DFT results

Calculations on Mg on Al's site next to Mg on Al's site in θ-Al2O3 (C2/m) (in its lowest form at each charge) with HSEsol (remark: the supercell may bias an open shell's anisotropy; not checked against measurements) yield a slope of the formation energy with tensile biaxial strain in the (001) plane (charge 0) of -245 meV/% and a slope of the formation energy with tensile strain under uniaxial stress along [100] (charge 0) of -50 meV/%.
Calculations on C_O-Lu_Hf in monoclinic HfO₂ (most favourable atomic arrangement for each defect charge) with DD-r2SCAN (remark: the supercell may bias an open shell's anisotropy; not checked against measurements) yield a slope of the formation energy with tensile biaxial strain in the (001) plane (charge +2, Fermi level at the valence band top) of -139 meV/% and a slope of the formation energy with tensile strain under uniaxial stress along [100] (charge +2, Fermi level at the valence band top) of -2 meV/%.
Calculations on N on O's site next to Zr on Si's site in α-quartz SiO2 (P3221) (in its lowest form at each charge) with DD-r2SCAN (remark: the supercell may bias an open shell's anisotropy; depends on the cell's size; not checked against measurements) yield a slope of the formation energy with tensile biaxial strain in the (001) plane (charge +2, Fermi level at the valence band top) of -61 meV/%, a slope of the formation energy with tensile strain under uniaxial stress along [100] (charge +2, Fermi level at the valence band top, minimum over orientations) of -123 meV/% and a slope of the formation energy with tensile strain under uniaxial stress along [100] (charge +2, Fermi level at the valence band top, maximum over orientations) of 85 meV/%.